| formula | symmetry | functional | volume [Å³/atom] |
|---|---|---|---|
| rhombohedral CuPdBaSi | No. 160 | r²SCAN+SOC | 22 |
| rhombohedral Mo3N2 | No. 166 | MS0 | 11 |